DFT results

[r2SCAN meta-GGA] La10Sn3As3 [P-62m]: n(Sn 5p) per atom summed over filled states = 2.9, band center ε_5p − E_F of occupied Sn states = -1.69 eV, n(As 4s) per atom summed over filled states = 1.5, band center ε_4s − E_F of occupied As states = -10.57 eV, n(As 4p) per atom summed over filled states = 3.7, band center ε_4p − E_F of occupied As states = -2.70 eV
[r2SCAN+rVV10] Rb2ReI2Br4 [I4/m]: n(Rb 4p) per atom summed over filled states = 6.0, occupied Rb 4p band center relative to the valence band maximum = -10.01 eV, n(Re 5d) per atom summed over filled states = 5.2, occupied Re 5d band center relative to the valence band maximum = -2.69 eV, n(I 5p) per atom summed over filled states = 5.4, occupied I 5p band center relative to the valence band maximum = -1.62 eV